Compound	Symmetry	System	Method	Remark	Result
LuPtGa	Pnma	r2SCAN structure, axes b < a < c	r2SCAN + SOC	-	⟨v$_F$⟩ 5.54 ×10⁵ m/s
gas-phase TS for protolytic formation of MoO$_2$(CH$_3$O)Cl from MoO$_2$Cl$_2$ and CH$_3$OH with release of HCl	-	on the singlet potential energy surface	ωB97X-D3(BJ)	-	H···Cl separation in the nascent bond 1.47 Å; Mayer bond index for the forming H-Cl bond 0.62
beta-Si$_3$N$_4$ (0001) surface, 6.0 NH$_2$/nm² + 6.0 NH/nm²	-	reaction N-SiH(NMe2)2* + H → N-SiH(NMe2)(NMeCH2)* + H2 (hydrogen abstraction by a radical; following N-H* + SiH(NMe2)3 → N-SiH(NMe2)2* + HNMe2; the grafted Si is bonded to one NH of the surface), periodic surface cell, 1.50 nm²	ωB97M-V//r2SCAN+rVV10	not checked against measurements	activation barrier relative to the adsorbed state 0.05 eV; transition state energy with respect to the isolated reactants 0.21 eV; reverse activation energy from the adsorbed products 0.72 eV; overall kinetic barrier for reaction and desorption (largest cumulative climb between any state and a later one) 0.21 eV
wurtzite-type CoO(0001) surface with a bridging OH coverage of 5.7 nm⁻² (model of the native oxide of Co)	-	reaction O-H* + HfCl4 → O-HfCl3* + HCl at a full inhibitor layer of aniline (bound by aniline + OH* → C6H6N* + H2O; 3.6 per nm²), less one molecule per cell,, simulation cell cross-section 1.40 nm²	rev-vdW-DF2//r2SCAN+rVV10	not checked against measurements; this method nearly closes the oxide's gap	ΔE$_r$ for non-interacting reactants going to non-interacting products -1.18 eV
uncovered Si$_{0.25}$Ge$_{0.75}$(001) growth surface with 2×1 surface symmetry	-	reaction Si2H6(g) → Si2H5* + H* (dissociative adsorption) at the two atoms of one dimer (bare Si and bare Si), periodic surface cell, 2.51 nm²	transition-state theory on r2SCAN+rVV10	this method missed its lab check on barriers; one random arrangement of the alloy	log10 r (r in s⁻¹ per free site), from the gas phase at 1 Torr and 300 °C 4.3; log10 r (r in s⁻¹ per free site), from the gas phase at 1 Torr and 400 °C 3.9; log10 r (r in s⁻¹ per free site), from the gas phase at 1 Torr and 500 °C 3.6; log10 of the rate constant in s⁻¹ from the adsorbed state at 300 °C 11.3; log10 of the rate constant in s⁻¹ from the adsorbed state at 400 °C 11.4; log10 of the rate constant in s⁻¹ from the adsorbed state at 500 °C 11.5
adsorbed CH$_3$N(CH$_2$)CH$_2$CN(CH)CH$_3$ on Al/Co-terminated CoAl(110)	-	-	RPBE//rev-vdW-DF2	the same calculation in rev-vdW-DF2 missed its lab check	formation energy E$_f$ with respect to gaseous CH$_4$, NH$_3$ and H$_2$ 8.83 eV
Pca2_1 HfO$_2$ (010) slab in vacuum (5 cation layers)	-	without surface passivation, polar axis along [001]	one-shot HSE06 on r2SCAN+rVV10 orbitals and geometries	not checked against measurements; it may have no barrier to the lower form; only metastable; the k-mesh can miss a band edge	ionisation energy I measured to the upper of the slab's two vacuum levels 8.18 eV; ionisation energy I measured to the lower of the slab's two vacuum levels 8.12 eV; electron affinity E$_{ea}$ of the termination with the higher vacuum energy 2.92 eV; χ (surface with lower E$_{vac}$) 2.85 eV; calculated band-gap energy (counting any surface states) 5.26 eV
the gas-phase reaction Bi(SiH3)3 → Bi(SiH3)2 + SiH3	-	-	a collision-limit estimate on ωB97M-V//PBE0-D3(BJ)	not checked against measurements	upper limit of log10 k∞ (k∞ in s⁻¹) at 200 °C -6.3; upper limit of log10 k∞ (k∞ in s⁻¹) at 300 °C -2.0; upper limit of log10 k∞ (k∞ in s⁻¹) at 400 °C 1.0
Al1 Sb1	-	aluminum-site carbon, using elemental reference phases for the atomic chemical potentials	rev-vdW-DF2 with HSE06 band edges	not checked against measurements	E$_{form}$ (E$_F$ at midgap) 4.35 eV; equilibrium charge state for a mid-gap Fermi level 0.00 e
CHCHCHCHC* fragmentation step giving CHCHCHC* + CH* on an Ir(111) slab	-	-	optB88-vdW//rev-vdW-DF2	the same calculation in rev-vdW-DF2 missed its lab check	activation energy from the adsorbed reactant 1.12 eV
interstitial H in amorphous In-Ga oxide (In:Ga = 3:1)	-	180-atom sample no. 2, Fermi level at the conduction band minimum, against ½H2	r2SCAN	a learned potential made the glass; the activation energy is too high, to judge by measurements	E$_f$ + E$_m$ (lowest formation energy, long-range migration barrier), q = +1 -0.23 eV
amorphous In-Zn oxide (In:Zn = 1:3)	-	O atom (bonded to 3 In and 1 Zn; 3.88 Å from the defect) at an O vacancy (charge 0; the missing O was bonded to 2 In and 2 Zn; nearest metals Zn at 1.5 Å, In at 1.9 Å, In at 2.4 Å, Zn at 2.6 Å and Zn at 3.0 Å)	r2SCAN	such values missed their lab check; a learned potential made the glass; it may ionize in a larger cell; includes a lasting rearrangement of the glass	C_Q(¹⁷O) 1.83 MHz; electric field gradient asymmetry parameter 0.69